DFT results

Calculations on In incorporated on the Zr sublattice in monoclinic ZrO2 (space group P21/c, monoclinic) (net charge -1 e) with DFT (r2SCAN) (remark: such values missed their lab check, which had only other elements) yield an initial-state Zr 3d core-level binding energy shift relative to the pristine crystal for an atom 3.3 Å from the defect center of -0.26 eV, an initial-state ΔE_B(Zr 3d), defective minus perfect crystal, for a single atom 3.4 Å from the defect centre (lower signed value of 2 site types there) of -0.26 eV, an initial-state Zr 3d core-level binding energy shift relative to the pristine crystal for an atom 3.4 Å from the defect center (higher value of 2 inequivalent site types at that distance) of -0.19 eV, an initial-state ΔE_B(Zr 3d), defective minus perfect crystal, for a single atom 3.5 Å from the defect centre (lower signed value of 2 site types there) of -0.28 eV, a mean Zr 3d BE shift vs. defect-free bulk in the initial-state approximation (2 atoms 3.5 Å from the defect centre, higher-valued of 2 groups at this distance) of -0.19 eV and an initial-state Zr 3d core-level binding energy shift relative to the pristine crystal for an atom 3.6 Å from the defect center of -0.23 eV.
With DFT (r2SCAN), we obtain for Y incorporated on the Hf sublattice in HfZrO4 (space group Pc, monoclinic) (polar orthorhombic, layer-by-layer Hf/Zr ordering on (001), defect charge -1) (remark: such values missed their lab check, which had only other elements) a mean Zr 3d BE shift vs. defect-free bulk in the initial-state approximation (2 atoms 3.5 Å from the defect centre, lower-valued of 2 groups at this distance) of -0.21 eV, a mean Zr 3d BE shift vs. defect-free bulk in the initial-state approximation (2 atoms 3.5 Å from the defect centre, higher-valued of 2 groups at this distance) of -0.16 eV and an initial-state Zr 3d core-level binding energy shift relative to the pristine crystal for an atom 3.7 Å from the defect center of -0.26 eV.